First-principles data

La₂Ni₂O₅ (#84) by HISS+SOC => CBM effective mass 1.42 m₀
AlAu₃Ni₄ (#69) by PET-OMat-S (machine-learned potential) => cell volume per atom 13.7 Å³ per atom
B₁₂Hf (#225) by TM => DOS within ~0.4 eV of E_F 0.100 states/eV per atom
Al₂Au₄CuMg(101̄0) surface (#166), 6.4 Å film by DFT-PBEsol (remark: doubtful: the cells may differ in a second way, such as a distortion that only some of them made, so their differences needn't come from the stated change) => DOS within ~0.2 eV of E_F 0.360 states/eV per atom
Pd₁₂Sn₃Ti (#123), neutral Pd-on-Sn antisite defect (PdSn) (site 2 of 2), 32-atom cell, from the pure elements by SevenNet-0 (machine-learned potential) => formation energy E_f 1.68 eV
La₂Y₃(112̄0) surface (#166), 3.6 Å film by HSE12 (remark: doubtful: the cells may differ in a second way, such as a distortion that only some of them made, so their differences needn't come from the stated change) => work function Φ 2.65 eV
La6AuAg2 (P-3m1), (10-11) surface, 8.5 Å film by DFT (LDA) (remark: doubtful: it includes the strain energy of another functional's geometry) => specific surface energy 0.94 J/m^2
SrHN (I4mm) by DFT-r2SCAN => directionally averaged hole effective mass (harmonic mean) 0.889 m₀
GaHf₂N(112̄0) surface (#160), 6.3 Å film by r2SCAN+D3(BJ)-ATM => work function Φ 3.37 eV
ReS₄Zr (#12), free-standing 2D crystal, 3 layers by DFT-r2SCAN => DOS within ~0.2 eV of E_F 0.353 states/eV per atom
Ni₂PtSi₄(112̄0) surface (#166), 5.5 Å film by DFT (LDA) (remark: doubtful: it includes the strain energy of another functional's geometry) => specific surface energy 1.95 J/m^2
Y3NiAl3 (P-1), Cu substituting for Ni, 1 in 4 by DFT (LDA) => DOS within ~0.4 eV of E_F 0.869 states/eV per atom